formula & space group & system & method & average volume per atom [Å³ per atom] \\
\hline
double perovskite OsMgCa$_2$O$_6$ & - & - & r²SCAN & 11 \\
PBr3 & Pnma & - & r²SCAN+D4 & 33 \\
Zn$_3$H$_2$Cl$_4$ & Fdd2, orthorhombic & - & r²SCAN & 25 \\
LaHf3N4 & P4/nmm & no spin & r²SCAN & 15 \\